First-principles data

HSE06 gives Rh2O3(II)-type Fe$_2$O$_3$ [Pbcn] (-1.5% (100) biaxial strain) a net spin moment of 2.0 μ_B/atom. Experiment gives unstrained Fe2O3 (γ (maghemite), cubic) a saturation moment per atom of 0.48 μB.
HISS gives UPd2Ga3 [P6/mmm] (remark: not the ground state) a net spin moment of 0.5 μ_B/atom.
PET-OMAD-S (machine-learned potential) predicts that Ca$_2$Cu$_5$Al$_2$ [P4/mmm] has a lowest ω$_{opt}$(Γ) (< 0 if imaginary) of -75.00 1/cm.
r2SCAN+rVV10 gives Ag$_5$Sn$_2$ [P-1] a density of states within about 0.2 eV of the Fermi energy of 0.308 states/eV per atom.
LDA gives MnHfF$_6$ [Fm-3m] (up-up-down-down antiferromagnetic order) a net spin moment of 0.0 μ_B/atom.
HSE06+D3(BJ) predicts that C$_2$P$_2$O$_6$S$_2$ [C2/c] (pressurized to 6 GPa) (remark: without LO-TO splitting) has a highest-frequency Γ mode without LO–TO splitting of 1667 1/cm.
r²SCAN predicts that MgCd$_2$HgS$_4$ [I-42m] (uniaxial strain ∥ [100]: +1.6%, transverse dimensions constant) has a direction-averaged hole mass m$_h$ (harmonic mean) of 0.476 m0, a median energy of optical transitions of 6.013 eV, a total energy per atom referenced to zero strain of 1.206 meV atom⁻¹ and a uniaxial stress (+ tensile, − compressive) of 1.148 GPa.
PBEsol gives CaTaNO₂ [I4/mcm] a direction-averaged hole mass m$_h$ (harmonic mean) of 0.399 m0.
revTPSS predicts that Ru$_3$CoAl$_4$ [I4/mmm] (+1.5% biaxial (110) strain at constant perpendicular cell length) has a density of states within about 0.2 eV of the Fermi energy of 0.676 states/eV per atom.
HSE06 predicts that Cs$_2$MoI$_3$Br$_3$ [P-3m1] (+2% biaxial (0001) strain at constant perpendicular cell length) has a largest single-site spin moment (m$_{max}$) of 1.808 μ_B.
MACE-MPA-0 (machine-learned potential) predicts that Zr$_3$Pd$_2$PtIn$_3$ [P-62m] (remark: without LO-TO splitting) has a highest-frequency Γ mode without LO–TO splitting of 171 1/cm.
SG4 gives YZnAl [P6$_3$/mmc] (remark: doubtful: the average over energy may be far from the value at the Fermi level itself, and can even change the other way) a density of states within about 0.2 eV of the Fermi energy of 0.609 states/eV per atom.
r²SCAN gives Al$_6$N$_3$PAs$_2$ [P3m1] a crystallographic density D$_x$ of 3.417 g/cm^3, a mean nearest-neighbour distance of 2.052 Å, a cell length a of 3.525 Å and a c-axis lattice parameter of 34.76 Å.
HSE06+BSE gives As$_2$O$_3$ [R3m] (-2% [1-100] uniaxial strain) a ground-state direct-exciton binding energy of 0.666 eV, a first bright exciton energy E$_X$ of 4.054 eV and a n at 589 nm including e–h interaction of 2.013. As measured, unstrained As2O3 (cubic (arsenolite), Fd-3m) has a refractive index of 1.755 (single crystal, at 589 nm).
r²SCAN gives Sc$_8$In$_2$AlGa [Imm2] a cell length a of 4.944 Å, a length of lattice vector b of 12.45 Å, a c-axis lattice parameter of 8.559 Å, a crystallographic density D$_x$ of 4.324 g/cm^3, a mean nearest-neighbour distance of 2.911 Å and a shortest Al–neighbor distance in the first coordination shell of 2.895 Å.
HSE06+BSE predicts that NiN$_4$H$_6$O$_4$ [C2/m] (pressurized to 4 GPa) has a median energy of optical transitions of 7.848 eV.
r²SCAN gives Sr$_2$LuInTe$_4$ [P2/m] (pressurized to 3 GPa) a cell length a of 7.619 Å, a length of lattice vector b of 4.486 Å, a c-axis lattice parameter of 8.038 Å, a crystallographic density D$_x$ of 6.224 g/cm^3, a mean nearest-neighbour distance of 3.109 Å and a shortest In–neighbor distance in the first coordination shell of 3.174 Å.
r²SCAN gives Rb2Ge2PAs [P3m1] an elastic stiffness coefficient c$_{33}$ of 64.95 GPa, an elastic stiffness coefficient c$_{44}$ of 22.80 GPa, a ν$_H$ of 0.232, a longitudinal acoustic velocity (polycrystalline average) of 4.047 km s⁻¹, an isotropic aggregate V$_S$ of 2.389 km s⁻¹ and a Debye temperature (elastic) of 259.6 K.
EAM (force field) gives MoW$_2$Al$_6$ [C222] (remark: without LO-TO splitting) a highest-frequency Γ mode without LO–TO splitting of 306 1/cm.
HSE06 gives NbW2MoS8 [P3m1] (+2.4% uniaxial strain along [1-100], other dimensions held) a calculated energy band gap of 0.0 eV.
HISS predicts that Li$_2$Ge$_4$O$_9$ [Pca2$_1$] has a calculated direct band gap of 6.185 eV.
PET-OMat-S (machine-learned potential) gives VCuTe2 [P21/m] a compression modulus of 48 GPa.
PBEsol predicts that CdZn$_2$S$_2$Se [R3m] has an elastic stiffness coefficient c$_{33}$ of 129.5 GPa, an elastic stiffness coefficient c$_{44}$ of 19.36 GPa, a ν$_H$ of 0.336, a longitudinal acoustic velocity (polycrystalline average) of 4.493 km s⁻¹, an isotropic aggregate V$_S$ of 2.233 km s⁻¹ and a Debye temperature (elastic) of 266.4 K.
MACE-MPA-0 (machine-learned potential) predicts that Ni$_4$Cu$_5$ [I4/mmm] has a compression modulus of 151 GPa.